First-principles data

crystal, space group, system, method, remark, result
HgAt, F-43m, on the lattice of AgAt, PET-MAD-S 1.6 (machine-learned potential), without LO-TO splitting, highest optical phonon frequency at Γ 99 1/cm
TaNbMoP3, R3, -, DFT (r2SCAN), -, length of lattice vector a 5.715 Å; c-axis length 9.795 Å; ρ_calc 8.319 g/cm3; average nearest-neighbor distance 2.503 Å
Na4OBr2, I4/mmm, -, hybrid DFT (HSE06), -, calculated band gap 3.4 eV
ordered Ge0.125Si0.875, Amm2, -, DFT (PBEsol), -, polycrystalline shear modulus in the Voigt-Reuss-Hill approximation 60.56 GPa; Young's modulus (Voigt–Reuss–Hill average) 148.6 GPa; Poisson's ratio from the Hill-averaged bulk and shear moduli 0.227; empirical-model Hv 9.145 GPa; aggregate compressional wave velocity VP 7.902 km/s